{"formula": "gas-phase dissociative ionization e⁻ + AlCl(OSiMe3) → AlCl⁺ + OSiMe3 + 2 e⁻", "xc": "B2GP-PLYP-D3(BJ)//ωB97X-D3(BJ)", "remark": "not checked against measurements", "thermochemical threshold energy at 0 K [eV]": 12.94}
{"formula": "dimerized Si(100) (2×1) with a monolayer of H, one on each dimer atom", "case": "surface Si atom (bonded to H and 2 Si, and to C of the adsorbate; 0.1 Å above the adsorbate-free surface's top heavy atom; one of 2 alike) beside reacted 3-hexyne (inserted into a surface Si-Si bond), 0.85 nm⁻² coverage", "xc": "HSE06 ΔSCF on r2SCAN+rVV10 geometries", "remark": "other products may be lower", "core-level Si 2p3/2 binding energy (from the vacuum level of the adsorbate-free surface, calibrated to one measured line) [eV]": 104.28, "core-level Si 2p3/2 binding-energy shift (relative to the substrate's own line) [eV]": 0.37}
{"formula": "cobalt monosilicide (CoSi)", "sg": "P2_13, no. 198", "case": "(301) facet, outer planes as cut: Si/Si/Co/Co at depths of 0.0/0.1/0.4/0.6 Å", "xc": "optB88-vdW//rev-vdW-DF2", "remark": "not checked against measurements", "surface energy [J/m2]": 2.38}
{"formula": "the reaction cymene* + O* → cyclo[C(C(CH3)2)CHCHC(CH3)CHCH]* + OH* on Ru(0001)", "case": "cymene: p-cymene", "xc": "optB88-vdW//rev-vdW-DF2", "remark": "not checked against measurements", "reaction energy (each species adsorbed separately) [eV]": 0.12}
{"formula": "4H-SiC", "sg": "P63mc", "case": "B migration by the vacancy mechanism, path: the lowest for long-range travel within one plane, on Si's site, paired with a vacancy of Si, charge 0", "xc": "HSE06", "remark": "a rival form or path lies close; the supercell may bias an open shell's anisotropy; not checked against measurements", "lowest principal value of the saddle's elastic dipole less the ground state's orientation average (positive if it expands the crystal) [eV]": 3.6, "middle principal value of the saddle's elastic dipole less the ground state's orientation average (positive if it expands the crystal) [eV]": 27.4, "highest principal value of the saddle's elastic dipole less the ground state's orientation average (positive if it expands the crystal) [eV]": 31.7}
{"formula": "Mg_Co in CoAl(110) (Al/Co-terminated, site depth 0.2 Å)", "case": "magnesium relaxes away from the ideal site", "xc": "BEEF-vdW on rescaled rev-vdW-DF2 geometries", "remark": "the same calculation in rev-vdW-DF2 missed its lab check on pure metals", "substitution energy (Mg taken from solid Mg, Co returned to ferromagnetic solid Co) [eV]": 0.03, "segregation energy (from the like site 4.1 Å deep, negative if this site is favored) [eV]": -2.36}
{"formula": "HI adsorbed on the (111) facet of CoSi2 with Si as the terminating layer", "xc": "detailed balance with unit sticking on rev-vdW-DF2", "remark": "this method missed its lab check on binding energies; some starts fell apart, so it may be short-lived", "log10 of the desorption rate constant in s⁻¹ (200 °C)": 11.9, "log10 of the desorption rate constant in s⁻¹ (300 °C)": 12.3, "log10 of the desorption rate constant in s⁻¹ (400 °C)": 12.5}
{"formula": "additional iridium atom in the amorphous Ni50Zr50 matrix", "case": "relaxed from the largest voids, site-averaged", "xc": "PBEsol on r2SCAN geometries", "remark": "the same calculation in r2SCAN missed its lab check; a learned potential made the glass; single hops understate the barrier to diffusion", "barrier of the easiest single hop [eV]": 0.97}
{"formula": "Cu_3/β-Si3N4(10-10) with surface NH2 and NH densities of 4.5 and 4.5 nm⁻², respectively", "case": "lowest-energy isomer identified, without surface reaction", "xc": "rev-vdW-DF2", "remark": "the same calculation in r2SCAN+rVV10 missed its lab check; may include a change of the surface itself", "binding energy per atom against isolated adatoms (positive if bound) [eV]": 1.00, "energy per atom relative to the bulk metal [eV]": 1.57, "binding energy per atom against free atoms (positive if bound) [eV]": 2.03}
{"formula": "ditantalum nitride (Ta2N)", "sg": "P-3m1, no. 164", "case": "structure optimized with r2SCAN", "xc": "r2SCAN + spin-orbit coupling", "ballistic conductance per area (across the (0001) plane) [×10¹⁵ S/m²]": 0.856, "ballistic conductance per area (across the (10-10) plane) [×10¹⁵ S/m²]": 0.651, "ballistic conductance per area (across the (11-20) plane) [×10¹⁵ S/m²]": 0.654, "ballistic conductance per area (across the (10-11) plane) [×10¹⁵ S/m²]": 0.699}
{"formula": "surface step CH3CH(CH3)NC(CH3)NC(CH2)CH3* + O* → CH3CH(CH3)NC(CH3)NC(CH2)CH2* + OH* on the (111) face of copper", "xc": "RPBE//rev-vdW-DF2", "remark": "not checked against measurements", "reaction energy (each species adsorbed separately) [eV]": -0.03}
{"formula": "amorphous In2O3", "case": "O atom (bonded to 4 In at 2.12 to 2.47 Å), defect-free, quenched sample 3", "xc": "r2SCAN", "remark": "such values missed their lab check; a learned potential made the glass", "quadrupole coupling C_Q of ¹⁷O [MHz]": -2.39, "field-gradient asymmetry η": 0.71}
{"formula": "monoclinic hafnium oxide", "case": "point defect Fe(Hf), charge +1, spin 5/2, about C1 symmetry, nucleus: O with 1 Fe at 1.80 Å and 2 Hf at 2.15 to 2.19 Å, 1.8 Å from the atom with the most spin", "xc": "HSE06", "isotropic ¹⁷O hyperfine coupling a [MHz]": -6.53, "axial ¹⁷O hyperfine coupling b (A∥ = a + 2b) [MHz]": -4.16, "quadrupole coupling eQVzz/h of ¹⁷O [MHz]": -5.31, "field-gradient asymmetry η": 0.22, "net spin on the atom (in its Voronoi cell) [electrons]": 0.121, "net s spin on the atom (in its PAW sphere) [electrons]": 0.004}
{"formula": "3C-SiC (F-43m) with As on 0.926% of the Si sites (4.5×10²⁰ cm⁻³)", "case": "periodic array of neutral dopants, at the undoped r2SCAN lattice, no spin-orbit coupling", "xc": "LAK on r2SCAN geometries", "remark": "not checked against measurements", "shift of the valence band edge on doping (aligned at the host's cores) [eV]": -0.015, "spectral weight kept by the valence band edge [%]": 99, "share of the valence band edge on As [%]": 0.1, "shift of the conduction band edge on doping (aligned at the host's cores) [eV]": -0.034, "spectral weight kept by the conduction band edge [%]": 100, "share of the conduction band edge on As [%]": 1.4}
{"formula": "interstitial H in amorphous InGaZnO4 of low density (5.24 g/cm³)", "case": "charge 0, with H bonded to Zn at 1.76 Å, and 2.39 Å from the nearest O", "xc": "r2SCAN", "remark": "a learned potential made the glass", "Bader charge of H [e]": -0.10}
{"formula": "Ge–Si bond cleavage in GeH2(SiH3)-SiH3 (a cluster model of SiGe) by OH⁻ in aqueous solution", "case": "3 additional explicit water molecules, 1 M etchant, direct pathway without adduct formation", "xc": "ωB97M-V/SMD//B3LYP-D4", "remark": "this method missed its lab check; ωB97M-V's barriers for Ge and SiGe are far above those from measured etch rates", "Gibbs energy barrier at 25 °C (largest rise from the reactants or any minimum reached first) [kJ/mol]": 121.0, "log10 of the Eyring rate per bond in s⁻¹ (25 °C, 1 mol/L of etchant)": -8.4, "log10 of the second-order Eyring rate constant per bond in L mol⁻¹ s⁻¹ (25 °C, dilute limit)": -8.4}
{"formula": "a free-standing (001) film of 6 cation layers cut from polar orthorhombic (Pca21) Hf0.5Zr0.5O2", "case": "polar axis c, Hf and Zr in alternate planes, 1×2 cell, with 3 × (OH⁻ added on the positive face and H⁺ added on the negative face) per 53 Å² cell", "xc": "PBEsol on r2SCAN+rVV10 geometries", "remark": "not checked against measurements", "energy of the crystal that it was cut from relative to the bulk monoclinic (P21/c) phase [meV per cation]": 55.8}
{"formula": "β-Ga2O3", "sg": "C2/m", "case": "N on O's site, on the O site with 3 Ga neighbours at a mean 1.87 Å, net spin 0 μB at charge +1 and 1 μB at charge 0", "xc": "DD-r2SCAN", "remark": "a lower electronic state was found; the host also self-traps holes; from an extrapolated curve; such barriers missed their lab check, and real ones can be far lower", "Marcus capture barrier (hole capture at charge 0) [eV]": 0.14}
{"formula": "aqueous oxidation of the Si-H bond of Si(SiH3)3-H (a cluster model of silicon) by H2O2 with HCl", "case": "concerted oxidation pathway, 3 extra explicit waters, 1 mol L⁻¹ pre-associated etchant", "xc": "ωB97M-V/SMD//B3LYP-D4", "remark": "this method missed its lab check; probably too high, as this functional overestimates saddles with a long O-O bond", "Gibbs energy of the transition state relative to the separated reactants (Si-O forms, H-O forms, Si-H breaks, O-O breaks and H transfer, 25 °C) [kJ/mol]": 139.1}
{"formula": "clean (110) surface of Mo", "case": "reaction GaMe3 → GaMe2* + Me* (dissociative adsorption), 1.12 nm² supercell", "xc": "r2SCAN+rVV10", "zero-point correction to the activation barrier (from the adsorbed state) [eV]": -0.01, "zero-point correction to the transition-state energy (relative to the separated reactants) [eV]": -0.03, "zero-point correction to the adsorption energy before reaction [eV]": -0.02, "zero-point correction to the reaction energy (from the separated reactants to the product) [eV]": -0.04}
{"formula": "gaseous Zr(NMe2)2", "case": "name: bis(dimethylamido)zirconium", "xc": "B2GP-PLYP-D3(BJ)//ωB97X-D3(BJ)", "remark": "not checked against measurements; a ground state's spin is unsure; not a one-electron transition, so may not be a spectrum's first strong band", "vertical ionization energy [eV]": 5.60}
{"formula": "gaseous PhCF3", "case": "name: trifluoromethylbenzene", "xc": "ωB97X-D3(BJ)", "Hirshfeld charge on each F atom [e]": -0.09, "least positive Hirshfeld charge on one C atom that bears no H [e]": -0.05, "most positive Hirshfeld charge on one C atom that bears no H [e]": 0.24, "Hirshfeld charge on each CH group [e]": 0.02}
{"formula": "La interstitial in a-SiBCN with 8% H", "case": "q = +3, average of the lowest-energy sites of the cells", "xc": "r2SCAN", "remark": "the glass is a bond-switching model; the guest binds to a flaw of the glass in some cells", "Bader charge of La [e]": 2.07, "net spin moment [μB]": 0}
{"formula": "bare (100) face of TiN", "case": "reaction RuCp2 → C10H9Ru* + H* (by C-H scission, on the surface's metal atoms; RuCp2 = bis(cyclopentadienyl)ruthenium) at a full inhibitor layer of trimethoxy(propyl)silane (bound by Si(nPr)(OMe)3 → SiC5H13O2* + CH3O*; 1.7 per nm²), less one molecule per cell,, 1.78 nm² periodic slab, gas held at 10 Pa", "xc": "transition-state theory on rev-vdW-DF2//r2SCAN+rVV10", "remark": "not checked against measurements; from a constrained structure, not a true saddle; with estimated vibrations", "Arrhenius activation energy of the reaction from the adsorbed state (250 °C) [eV]": 0.56, "log10 of the rate constant of the reaction from the adsorbed state in s⁻¹ (250 °C)": 7.4, "log10 of the reaction probability per collision (250 °C)": -3.4}